Simulation summary

purple plague (AuAl$_2$) [#225], suspended 1.49 nm diameter [110]-oriented nanowire, wire stoichiometry Al$_{27}$Au$_{14}$, 41 atoms in the 1D unit cell, temperature 300 K, axial current flow by RPBE on rescaled r²SCAN geometries (remark: not checked against measurements; partly reconstructed from the ideal cut) → ballistic conductance 11.4 G₀, ballistic conductance per cross-sectional area 0.493 ×10¹⁵ S/m², ratio to the bulk's ballistic conductance per area 0.706, ratio to the bulk's conductivity (at the same constant relaxation time) 0.485
titanium (Ti) [#194], suspended 0.87 nm diameter [2$\bar{1}$$\bar{1}$0]-oriented nanowire, periodic cell of 10 atoms, current parallel to the wire, at 300 K by PBEsol on rescaled r²SCAN geometries (remark: not checked against measurements; functionals differ widely on its moments) → ballistic conductance 6.87 G₀, ballistic conductance per cross-sectional area 0.924 ×10¹⁵ S/m², ratio to the bulk's ballistic conductance per area 1.42, ratio to the bulk's conductivity (at the same constant relaxation time) 1.01, share of the ballistic conductance in the better-conducting spin channel 50 %
TaSi2 [P6222], free-standing 1 nm diameter [0001] nanowire, 36 atoms per repeat, as Ta12Si24, 300 K, current along the wire by PBEsol on rescaled r²SCAN geometries (remark: not checked against measurements; partly reconstructed from the ideal cut) → ballistic conductance 1.79 G₀, ballistic conductance per cross-sectional area 0.176 ×10¹⁵ S/m², ratio to the bulk's ballistic conductance per area 0.512, ratio to the bulk's conductivity (at the same constant relaxation time) 0.151
CoAl [Pm-3m], free-standing 2.11 nm diameter [100] nanowire, 88 atoms per repeat, as Al44Co44, 300 K, current along the wire by RPBE on rescaled PBEsol geometries (remark: not checked against measurements) → ballistic conductance 24.0 G₀, ballistic conductance per cross-sectional area 0.513 ×10¹⁵ S/m², ratio to the bulk's ballistic conductance per area 1.10, ratio to the bulk's conductivity (at the same constant relaxation time) 0.763, share of the ballistic conductance in the majority spin channel 55 %
Pt$_2$Al$_3$ [#164], suspended 1.03 nm diameter [10$\bar{1}$0]-oriented nanowire, wire stoichiometry Al$_{22}$Pt$_{16}$, 38 atoms in the 1D unit cell, temperature 300 K, axial current flow by PBEsol + non-self-consistent spin-orbit coupling on rescaled r²SCAN geometries (remark: not checked against measurements) → ballistic conductance 3.90 G₀, ballistic conductance per cross-sectional area 0.365 ×10¹⁵ S/m², ratio to the bulk's ballistic conductance per area 0.769, ratio to the bulk's conductivity (at the same constant relaxation time) 0.243
Mo$_3$Al [#223], suspended 0.64 nm diameter [110]-oriented nanowire, wire stoichiometry Al$_4$Mo$_{11}$, 15 atoms in the 1D unit cell, temperature 300 K, axial current flow by RPBE on rescaled r²SCAN geometries (remark: not checked against measurements) → ballistic conductance (Fermi level shifted by -0.2 eV) 1.83 G₀, ballistic conductance (Fermi level shifted by -0.1 eV) 1.19 G₀, ballistic conductance (Fermi level shifted by +0.1 eV) 2.47 G₀, ballistic conductance (Fermi level shifted by +0.2 eV) 2.52 G₀
tantalum carbide (TaC) [#225], suspended 0.76 nm diameter [100]-oriented nanowire, wire stoichiometry Ta$_9$C$_9$, 18 atoms in the 1D unit cell, temperature 300 K, axial current flow by PBEsol + non-self-consistent spin-orbit coupling on rescaled r²SCAN geometries (remark: not checked against measurements) → ballistic conductance 5.00 G₀, ballistic conductance per cross-sectional area 0.872 ×10¹⁵ S/m², ratio to the bulk's ballistic conductance per area 0.920, ratio to the bulk's conductivity (at the same constant relaxation time) 0.738
Os$_2$Al$_3$ [#139], suspended 0.99 nm diameter [110]-oriented nanowire, wire stoichiometry Al$_{15}$Os$_{10}$, 25 atoms in the 1D unit cell, temperature 300 K, axial current flow by r2SCAN (remark: not checked against measurements; partly reconstructed from the ideal cut; magnetic here, unlike the bulk, perhaps spuriously; functionals differ widely on its moments; another spin state competes) → ballistic conductance (Fermi level shifted by -0.2 eV) 4.03 G₀, ballistic conductance (Fermi level shifted by -0.1 eV) 3.54 G₀, ballistic conductance (Fermi level shifted by +0.1 eV) 3.15 G₀, ballistic conductance (Fermi level shifted by +0.2 eV) 3.53 G₀